Compound & Symmetry & Functional & Surface energy [J/m2] \\
\hline
(10-10)-oriented ScSnH surface & P-6m2 & DFT-r2SCAN & 0.79 \\
(101)-oriented Ba4Pd surface & P2/m & DFT-r2SCAN & 0.28 \\